Calculated properties

Formula & System & Theory & Remark & Result \\
\hline
short-circuited Mo(110)/Hf$_{0.5}$Zr$_{0.5}$O$_2$(001)/Mo(110) capacitor with a polar Pca2_1 film & 8-cation-plane ordered-alloy film, bcc Mo electrodes strained to the film's in-plane lattice, abrupt monodomain model, P referenced to cubic fluorite, top electrode's interfacial plane replaced by Nb, polarization directed toward the top interface & RPBE on r2SCAN+rVV10 geometries & not checked against measurements & out-of-plane electric field in the film (negative when opposite to the polarization) -1.9 MV/cm \\
short-circuited WN(0001)/Al$_{0.86}$B$_{0.14}$N(0001)/WN(0001) capacitor with a wurtzite film and N-terminated electrodes & thickness 8 cation layers, zigzag-chain ordering of the minority cation, WN in the NiAs structure strained to the film's in-plane lattice, single domain, abrupt interfaces & PBEsol on r2SCAN+rVV10 geometries & not checked against measurements; the electrode is strained by up to 5.5%; an electrode reconstructed & out-of-plane electric field in the film (negative when opposite to the polarization) 2.6 MV/cm \\
short-circuited Ru(0001)/ZrO$_2$(111)/Ru(0001) capacitor with a polar Pca2_1 film & 6 cation planes thick, hcp Ru strained to fit the film, abrupt single-domain model, polarization counted from cubic fluorite, with 1 O added for each outermost cation at its top interface, polarized toward the top interface & TASK on r2SCAN+rVV10 geometries & not checked against measurements & out-of-plane electric field in the film (negative when opposite to the polarization) 4.2 MV/cm \\
shorted capacitor with Ta-ended TaN(111) electrodes on both sides of monoclinic (P21/c) ZrO$_2$ (001) & 8 cation planes thick, clamped to the polar phase's lattice, twofold axis a along the polar phase's long axis, rock-salt TaN strained to fit the film, abrupt single-domain model & PBEsol on r2SCAN+rVV10 geometries & not checked against measurements; a band edge may be pinned at the Fermi level & through-thickness electric field in the film (absolute value) 0.0 MV/cm \\
shorted capacitor of wurtzite Al0.67Sc0.33N (0001) on Al(111) and under Ru(0001) & 8 cation planes thick, ordered alloy with zigzag chains of the rarer cation, fcc Al and hcp Ru strained to fit the film, abrupt single-domain model, polarized toward the top interface & RPBE on r2SCAN+rVV10 geometries & not checked against measurements; an electrode reconstructed & out-of-plane electric field in the film (negative when opposite to the polarization) 3.9 MV/cm \\
a shorted capacitor of tetragonal (P4mm) PbTiO3 (001) between Ir(001) electrodes & 16 cation planes thick, ending in TiO2 below and PbO above, fcc Ir strained to fit the film, abrupt single-domain model, polarized away from the top interface & r2SCAN+rVV10 & not checked against measurements; carriers spilled into the film in r2SCAN+rVV10, so barriers and fields reflect a pinned band edge, not the interface & out-of-plane electric field in the film (negative when opposite to the polarization) -4.0 MV/cm \\
ferroelectric t-BaTiO$_3$(001) (P4mm) between (001)-oriented aluminum plates with no voltage across them & 17 cation planes thick, ending in BaO, fcc Al strained to fit the film, started as one domain, polarity named as it started & r2SCAN+rVV10 & not checked against measurements; the film split into two opposed domains, so its polarization and field are only means; an electrode reconstructed; sensitive to spin; carriers spilled into the film in r2SCAN+rVV10, so barriers and fields reflect a pinned band edge, not the interface; rough, as the potential in the film isn't linear & out-of-plane electric field in the film (negative when opposite to the polarization) 0.0 MV/cm \\
ferroelectric Pca2_1 HfO$_2$(001) film sandwiched between Ti-terminated TiN(111) electrodes under short-circuit conditions & 8 cation planes thick, rock-salt TiN strained to fit the film, abrupt single-domain model, polarization counted from cubic fluorite, with 1/2 O removed and 1/2 N added for each outermost cation at its top interface, polarized away from the top interface & RPBE on r2SCAN+rVV10 geometries & not checked against measurements & out-of-plane electric field in the film (negative when opposite to the polarization) -1.5 MV/cm \\
ferroelectric Pca2_1 ZrO$_2$(001) film sandwiched between Ti-terminated TiN(111) electrodes under short-circuit conditions & 8 cation planes thick, rock-salt TiN strained to fit the film, abrupt single-domain model, polarization counted from cubic fluorite, with 1/2 O removed and 1/2 F added for each outermost cation at its top interface, polarized toward the top interface & r2SCAN+rVV10 & not checked against measurements & out-of-plane electric field in the film (negative when opposite to the polarization) -1.1 MV/cm \\
wurtzite Al$_{0.86}$Sc$_{0.14}$N(0001) capacitor with short-circuited Ir(111) electrodes & 8-cation-layer monodomain film, zigzag-chain ordering of the minority cation, abrupt interfaces, face-centered cubic iridium strained to match & TASK on r2SCAN+rVV10 geometries & not checked against measurements & out-of-plane electric field in the film (negative when opposite to the polarization) 1.7 MV/cm \\
wurtzite-type Al$_{0.67}$Sc$_{0.33}$N(0001) capacitor with Ti-terminated TiN(111) electrodes at zero bias & 8 cation planes thick, ordered alloy with zigzag chains of the minority cation, rock-salt TiN strained to the film, abrupt single-domain model, Mo replacing the metal in the electrode's first plane at the top interface, P pointing away from the top interface & RPBE on r2SCAN+rVV10 geometries & not checked against measurements; the electrode is strained by up to 5.6%; an electrode reconstructed & out-of-plane electric field in the film (negative when opposite to the polarization) 4.5 MV/cm \\
short-circuited W(110)/Hf$_{0.5}$Zr$_{0.5}$O$_2$(001)/W(110) capacitor with a polar Pca2_1 film & film: 8 cation layers, ordered alloy, single domain, electrodes: BCC W strained to film, interfaces: abrupt, polarization reference: cubic fluorite & r2SCAN+rVV10 & not checked against measurements & out-of-plane electric field in the film (negative when opposite to the polarization) 2.7 MV/cm \\